Calculated properties

According to PBEsol, a single Mn atom adsorbed at a close-packed step of V(110) (remark: the same calculation in r2SCAN+rVV10 missed its lab check on barriers; the program warned about an electronic state; functionals disagree on its spin) has a Ehrlich-Schwoebel barrier by a hop (descent saddle less terrace saddle) of 0.995 eV.